First-principles data

When orthorhombic CaPtGa₄ (Cmcm) is calculated with r²SCAN, the formation energy from the elements is -0.6 eV/atom. We ran r²SCAN on orthorhombic LaPd₂ (Cmcm) and found that its formation energy from the elements is -0.8 eV/atom. We ran r2SCAN+rVV10 on monoclinic Na₂Tl₃Cd₂Te₅ (C2/m) and found that its formation energy from the elements is -0.5 eV/atom. When rhombohedral Ta₈Ru (R3̄) is calculated with r2SCAN+rVV10, the formation energy from the elements is -0.1 eV/atom. We ran HSE on tetragonal NdBi₂O₄Cl (P4/mmm) and found that its formation energy from the elements is -2.0 eV/atom. We ran r²SCAN on triclinic Ga₇AlO₁₂ (P1̄) and found that its formation energy from the elements is -2.2 eV/atom. When cubic Sc₃GaO (Pm3̄m) is calculated with r²SCAN, the formation energy from the elements is -1.6 eV/atom. We ran r2SCAN+rVV10 on monoclinic Ra₅CrN₅ (C2/m) and found that its formation energy from the elements is -0.8 eV/atom. We ran r2SCAN+rVV10 on monoclinic Tl₃Cu₃Ta₂S₈ (C2) and found that its formation energy from the elements is -0.8 eV/atom. When tetragonal CdZnGe₂As₄ (I4̄) is calculated with r2SCAN+rVV10, the formation energy from the elements is -0.2 eV/atom. When CsScTe2 (R-3m) is calculated with HSE, the formation energy from the elements is -1.4 eV/atom. We ran r2SCAN+rVV10 on Th2Se3 (R-3m) and found that its formation energy from the elements is -1.8 eV/atom. In experiments on Th2Se3 (Pnma), the formation enthalpy is -936 kJ/mol (298 K, static bomb calorimetry). We ran r2SCAN+U on pyrochlore Lu₂Mn₂O₇ and found that its formation energy from the elements is -2.9 eV/atom. We ran r²SCAN on tetragonal PrZnGa₃ (I4̄m2) and found that its formation energy from the elements is -0.5 eV/atom. When tetragonal Ag₂CuSbS₄ (I4̄) is calculated with r²SCAN, the formation energy from the elements is -0.2 eV/atom. We ran r²SCAN on magnesite (MgCO₃) (R3̄c) and found that its formation energy from the elements is -2.2 eV/atom. In the lab, MgCO3 (R-3c) shows a formation enthalpy of -1095.8 kJ/mol (magnesite, 298.15 K). When trigonal AlGeSe₃ (P3̄1m) is calculated with optB86b-vdW, the formation energy from the elements is -0.5 eV/atom. We ran r²SCAN on tetragonal Zr₃Sb (I4̄) and found that its formation energy from the elements is -0.6 eV/atom. When orthorhombic LiZnGe (Imm2) is calculated with r²SCAN, the formation energy from the elements is -0.2 eV/atom. We ran r²SCAN on orthorhombic CoNi₂B (Pnma) and found that its formation energy from the elements is -0.2 eV/atom. When Cd5OS4 (I-4m2) is calculated with HSE, the formation energy from the elements is -0.8 eV/atom. We ran r2SCAN+U on monoclinic TiV₃O₉ (C2/m) and found that its formation energy from the elements is -2.5 eV/atom. When B19 MoIr (Pmma) is calculated with r²SCAN, the formation energy from the elements is -0.3 eV/atom. We ran r²SCAN on Rb2AgVS4 (Fddd) and found that its formation energy from the elements is -1.1 eV/atom. When ZnAlAsSe (R3m) is calculated with HSE06+D3, the formation energy from the elements is -0.7 eV/atom. When hexagonal Y₂NiP₂ (P6₃/mmc) is calculated with r²SCAN, the formation energy from the elements is -1.5 eV/atom. We ran r2SCAN+rVV10 on hexagonal AuScS₂ (P6₃/mmc) and found that its formation energy from the elements is -1.4 eV/atom. When CaZn2F6 (P-31m) is calculated with r²SCAN, the formation energy from the elements is -3.1 eV/atom. When skippenite (Bi₂TeSe₂) is calculated with r2SCAN+rVV10, the formation energy from the elements is -0.3 eV/atom. Experiment gives it a formation enthalpy of -128 kJ/mol. We ran HSE on Suzuki-type Na₆CdCl₈ and found that its formation energy from the elements is -1.8 eV/atom. When rhombohedral Y₃CrO₆ (R3̄) is calculated with r²SCAN, the formation energy from the elements is -3.5 eV/atom. We ran r²SCAN on tetragonal LaCuAl₆ (P4/mmm) and found that its formation energy from the elements is -0.3 eV/atom.